[r2SCAN] SmRhZn (space group Pnma): D_calc = 9.12 g cm⁻³, ΔE vs. competing phases = -28 meV atom⁻¹, N(E_F) = 0.46 per eV per atom
[r2SCAN] copper zinc sulfide Cu2ZnS3 (space group P63/mmc, hexagonal), without spin polarization: D_calc = 4.54 g cm⁻³, E_coh = 3.35 eV/atom, N(E_F) = 0.158 per eV per atom
[r2SCAN+U] Ca8La8CdCo7Nb8O48 (space group P1): D_calc = 5.74 g cm⁻³, ΔE vs. competing phases = 4 meV atom⁻¹
[r2SCAN] Ca-Ni-Al compound CaNi2Al5 (space group Immm, orthorhombic): D_calc = 3.65 g cm⁻³, ΔE vs. competing phases = 24 meV atom⁻¹, E_coh = 4.18 eV/atom, N(E_F) = 0.33 per eV per atom